DFT results

PBE gives the neutral cadmium vacancy in perovskite CsCdF3 (periodic cell with 40 atoms) a total magnetic moment per cell of 1.989 Bohr magnetons and a largest single-site spin moment (m$_{max}$) of 0.124 Bohr magnetons. AM05 gives neutral O in an interstitial position ($\mathrm{O_{i}}$) in As1 Br1 Cs1 Lu1 in P-6m2 (32-atom cell) a total magnetic moment per cell of 1.999 Bohr magnetons and a largest single-site spin moment (m$_{max}$) of 0.479 Bohr magnetons. LDA gives V substituting for Hf in HfZrS2Se2 in P-3m1 (1 in 4) (remark: doubtful: the moment doesn't fit the electron count, so bands are partly filled on this k-mesh) a total magnetic moment per cell of 1.273 Bohr magnetons and a largest single-site spin moment (m$_{max}$) of 1.215 Bohr magnetons. vdW-DF-cx gives a C-on-N substitution (CN) (next to 3 Al and 3 Sc) in Al1 N3 Sc1 Y1 in P3m1 (1 in 12) a total magnetic moment per cell of 0.958 Bohr magnetons and a largest single-site spin moment (m$_{max}$) of 0.382 Bohr magnetons. PBEsol predicts that a vanadium-on-Ti substitution in CaCl2-type TiO$_2$ (under -1.2% of biaxial strain in the (100) plane, 1 in 8) has a total magnetic moment per cell of 1 Bohr magnetons and a largest single-site spin moment (m$_{max}$) of 0.776 Bohr magnetons. r2SCAN predicts that a Mg-on-Na substitution (MgNa) in elpasolite (K$_2$NaAlF$_6$) (1 in 4) (remark: doubtful) has a total magnetic moment per cell of 0.406 Bohr magnetons and a largest single-site spin moment (m$_{max}$) of 0.030 Bohr magnetons. PBEsol gives a Ni-on-B substitution (NiB) in B1 Li1 O4 Si1 in I-4 (1 in 5) a total magnetic moment per cell of 3 Bohr magnetons and a largest single-site spin moment (m$_{max}$) of 1.748 Bohr magnetons. PW91 predicts that neutral Cu in an interstitial position ($\mathrm{Cu_{i}}$) in Mg1 Pb1 Se1 Te1 in R3m (28-atom cell) (remark: doubtful) has a total magnetic moment per cell of 0.250 Bohr magnetons and a largest single-site spin moment (m$_{max}$) of 0.008 Bohr magnetons. PBEsol gives a neutral As vacancy in In3P2As in P3m1 (24-atom cell) (remark: doubtful: the moment doesn't fit the electron count, so bands are partly filled on this k-mesh) a total magnetic moment per cell of 0.555 Bohr magnetons and a largest single-site spin moment (m$_{max}$) of 0.035 Bohr magnetons. revPBE predicts that a Bi-on-Co substitution (BiCo) in Cl2 Co1 in I-42d (1 in 10) has a total magnetic moment per cell of 2 Bohr magnetons and a largest single-site spin moment (m$_{max}$) of 2.288 Bohr magnetons. PBEsol predicts that a neutral vacant Sc site (VSc) (site 2 of 3) in Al1 N2 Sc1 in Cm (36-atom cell) (remark: doubtful) has a total magnetic moment per cell of 0.080 Bohr magnetons and a largest single-site spin moment (m$_{max}$) of 0.011 Bohr magnetons. PBEsol gives a Bi-on-Zr substitution (BiZr) in O6 Pb2 Ti1 Zr1 in P4mm (1 in 4) a total magnetic moment per cell of 1 Bohr magnetons and a largest single-site spin moment (m$_{max}$) of 0.179 Bohr magnetons. PBE gives neutral antisite Cd on the Te sublattice (CdTe) in Cd2 Se1 Te1 in P3m1 (under +1.5% of biaxial strain in the (0001) plane, 36-atom cell) (remark: doubtful) a total magnetic moment per cell of 0.246 Bohr magnetons and a largest single-site spin moment (m$_{max}$) of 0.035 Bohr magnetons. LDA predicts that a Se-on-S substitution (SeS) in Fe1 K1 S2 in C2/c (1 in 16) (remark: doubtful) has a total magnetic moment per cell of 0.000 Bohr magnetons. BLYP predicts that an Al-on-Sn substitution (AlSn) (next to 3 S and 3 Se) in S5 Se3 Sn4 in R3m (1 in 8) has a total magnetic moment per cell of 0.986 Bohr magnetons and a largest single-site spin moment (m$_{max}$) of 0.236 Bohr magnetons. PBE gives a Bi-on-Si substitution (BiSi) (site 3 of 4) in O2 Si1 in P1 (12.5% Bi) a total magnetic moment per cell of 1 Bohr magnetons and a largest single-site spin moment (m$_{max}$) of 0.276 Bohr magnetons. vdW-DF-cx predicts that a neutral vacant Ti site (VTi) in S6 Sn2 Ti1 in P-3m1 (36-atom cell) (remark: doubtful: the moment doesn't fit the electron count, so bands are partly filled on this k-mesh) has a total magnetic moment per cell of 0.617 Bohr magnetons and a largest single-site spin moment (m$_{max}$) of 0.124 Bohr magnetons. optB86b-vdW predicts that a Te-on-I substitution (TeI) (site 3 of 6) in 6H-PbI$_2$ (1 in 24) has a total magnetic moment per cell of 1 Bohr magnetons and a largest single-site spin moment (m$_{max}$) of 0.246 Bohr magnetons. PBE predicts that neutral antisite Mg on the Si sublattice (MgSi) in Mg1 O3 Si1 in R32 (40-atom cell) has a total magnetic moment per cell of 2 Bohr magnetons and a largest single-site spin moment (m$_{max}$) of 0.256 Bohr magnetons. rev-vdW-DF2 gives a neutral vacant W site (VW) (next to 6 Te) in Mo2 Se3 Te5 W2 in P3m1 (36-atom cell) (remark: doubtful) a total magnetic moment per cell of 0.499 Bohr magnetons and a largest single-site spin moment (m$_{max}$) of 0.042 Bohr magnetons. PBE predicts that N substituting for O (1-fold site) in tetragonal PbTiO3 in P4mm (under +0.5% of biaxial strain in the (001) plane, 16.7% N) (remark: doubtful: the moment doesn't fit the electron count, so bands are partly filled on this k-mesh) has a total magnetic moment per cell of 0.600 Bohr magnetons and a largest single-site spin moment (m$_{max}$) of 0.320 Bohr magnetons. PBE gives a neutral vacant Hf site (VHf) in anatase HfO$_2$ in I4$_1$/amd (30-atom cell) a total magnetic moment per cell of 4 Bohr magnetons and a largest single-site spin moment (m$_{max}$) of 0.738 Bohr magnetons. r2SCAN gives a C-on-N substitution (CN) (next to 1 Al and 3 In) in Al1 In1 N2 in P3m1 (5.56% C) a total magnetic moment per cell of 0.999 Bohr magnetons and a largest single-site spin moment (m$_{max}$) of 0.261 Bohr magnetons. PBE predicts that an In-on-Zn substitution (InZn) (site 1 of 2) in Cd1 Te3 Zn2 in P3m1 (1 in 8) (remark: doubtful: the moment doesn't fit the electron count, so bands are partly filled on this k-mesh) has a total magnetic moment per cell of 0.556 Bohr magnetons and a largest single-site spin moment (m$_{max}$) of 0.104 Bohr magnetons. PBE+D3(BJ) predicts that neutral interstitial P ($\mathrm{P_{i}}$) in Al1 P1 S2 Se2 in P-4 (24-atom cell) (remark: doubtful) has a total magnetic moment per cell of 0.077 Bohr magnetons and a largest single-site spin moment (m$_{max}$) of 0.011 Bohr magnetons. PBEsol gives a neutral vacant Ge site (VGe) (site 2 of 3) in Ge3 O8 Si1 in P2 (24-atom cell) a total magnetic moment per cell of 4 Bohr magnetons and a largest single-site spin moment (m$_{max}$) of 0.450 Bohr magnetons. PBE gives neutral interstitial O ($\mathrm{O_{i}}$) in Ni1 O1 in R-3m (28-atom cell) (remark: doubtful) a total magnetic moment per cell of 0.001 Bohr magnetons. LDA predicts that a neutral Sn vacancy in SnSi3C4 in P3m1 (32-atom cell) (remark: doubtful: the moment doesn't fit the electron count, so bands are partly filled on this k-mesh) has a total magnetic moment per cell of 0.792 Bohr magnetons and a largest single-site spin moment (m$_{max}$) of 0.187 Bohr magnetons. LDA predicts that a neutral vacant N site (VN) (site 4 of 8) in Ge1 N8 Si5 in Pm (28-atom cell) (remark: doubtful) has a total magnetic moment per cell of 0.458 Bohr magnetons and a largest single-site spin moment (m$_{max}$) of 0.176 Bohr magnetons. PBEsol predicts that an In-on-Si substitution (InSi) (site 3 of 5) in 15R-SiC (1 in 20) (remark: doubtful: the moment doesn't fit the electron count, so bands are partly filled on this k-mesh) has a total magnetic moment per cell of 0.598 Bohr magnetons and a largest single-site spin moment (m$_{max}$) of 0.059 Bohr magnetons. PBEsol gives V substituting for Cr in Li2CrO4 in Cmcm (12.5% V) a total magnetic moment per cell of 0.997 Bohr magnetons and a largest single-site spin moment (m$_{max}$) of 0.180 Bohr magnetons. HSE06 predicts that an In-on-Sn substitution (InSn) in a sheet of O2 Sn1 (8.33% In) has a total magnetic moment per cell of 1 Bohr magnetons and a largest single-site spin moment (m$_{max}$) of 0.150 Bohr magnetons.